Computed values

[transition-state theory on ωB97M-V//r2SCAN+rVV10] OH-terminated amorphous SiO2 (4.1 OH nm⁻²), reaction O-H* + HfCl4 → O-HfCl3* + HCl at a full inhibitor layer of 1,2,4-triazole (bound by triazole + OH* → C2H2N3* + H2O; 3.4 per nm²), supercell area 1.45 nm², p_gas = 10 Pa (remark: not checked against measurements; one patch of a glass that a learned potential made; the slab has a lower form; with estimated vibrations): log10 of the net rate per site in s⁻¹, ignoring competing reactions (150 °C) = -16.4, log10 of the net rate per site in s⁻¹, ignoring competing reactions (250 °C) = -10.8, log10 of the net rate per site in s⁻¹, ignoring competing reactions (350 °C) = -7.1